{"formula": "In4Se3S", "sg": "No. 156", "xc": "hybrid DFT (HSE06)", "calculated smallest valence-to-conduction band gap at the same k-point [eV]": 0.997}
{"formula": "GeSiO4", "sg": "No. 65", "xc": "DFT (LDA)", "atomic volume [Å^3/atom]": 8.4}
{"formula": "Rb2CuInF6", "sg": "Fm-3m", "xc": "optB88-vdW", "N(E) within ~0.2 eV of E_F [states/eV per atom]": 0.457}
{"formula": "MgZn3O4", "sg": "No. 156", "case": "-1% biaxial strain parallel to (0001)", "xc": "rigid-ion Morse (force field)", "atomic volume [Å^3/atom]": 11.7}